Within r2SCAN+rVV10, a film of orthorhombic AlGaN2(100) [wurtzite (11-20)] on α-Cr2O3(01-12) is found to have a work of separation W_sep of 3.60 J/m2, a shortest interfacial contact distance of 1.83 Å and an interface dipole (ID) of 0.0882 eV.

a film of tetragonal Ti2N(210) on zircon-type TaBO4(100) was studied in r2SCAN+rVV10 (remark: this method failed a lab check: work of separation), where its work of separation W_sep equals 2.90 J/m2.

Within r2SCAN, cubic Al2CTa3 (P4_132, cubic) is found to have an average volume per atom of 14.7 Å³/atom.

Within r2SCAN+rVV10 with HSE06 band edges, Fm-3m Cu(100) on P42/mnm NiF2(100) (remark: this method failed a lab check: a barrier's change between two metals on one substrate) is found to have a Schottky barrier to the conduction band of 2.43 eV and a Schottky barrier to the valence band of 3.56 eV.

Within r2SCAN+rVV10 with HSE06 band edges, WSTe/MoSe2 bilayer (remark: this method failed a lab check: barrier for holes) is found to have a ΔE_v (MoSe2 relative to WSTe) of -0.921 eV.

Within r2SCAN+rVV10 with HSE06 band edges, the cubic InSb(110)/rhombohedral CaPtF6(01-12) heterointerface is found to have a ΔE_v (InSb relative to CaPtF6) of 4.01 eV and a ΔE_c (InSb relative to CaPtF6) of -0.422 eV.

Within r2SCAN+rVV10, a film of cubic MgAu(100) on cubic HfC(100) is found to have a work of separation W_sep of 2.74 J/m2, a shortest interfacial contact distance of 2.19 Å and a contact potential V_c of -0.692 eV.

the eulytite-type Bi4Ge3O12(110)/cubic In2O3(110) heterointerface was studied in r2SCAN+rVV10 with HSE06 band edges, where its ΔE_v (Bi4Ge3O12 relative to In2O3) equals 0.668 eV and its ΔE_c (Bi4Ge3O12 relative to In2O3) equals 2.65 eV.